First-principles data

Within harmonic transition-state theory on RPBE//rev-vdW-DF2, HI* dissociation into H* and I* on O-covered Mo(110) (10.7 O atoms nm⁻²) (1.12 nm² cell) (remark: the layer rearranges into a lower form than its reference; the layer has a lower arrangement that the search missed; the saddle is mainly another motion than the bond's breaking) is found to have a 300 °C reverse rate constant per site at unit coverages, log10(k/s⁻¹) of -3.0.